formula, space group, theory, result
brannerite-type PuTi2O6, -, r²SCAN, mean electron mass 7.20 electron masses
NiZnSb2, "P-3m1, No. 164", r²SCAN, quadrupole coupling size (Zn) 15.1 MHz; highest NQR line (Zn) 4.54 MHz; field gradient Vzz (Sb) 2.63 ×10²¹ V/m²; field gradient's asymmetry (Sb) 0.00; quadrupole coupling size (Sb) 34.5 MHz; highest NQR line (Sb) 10.4 MHz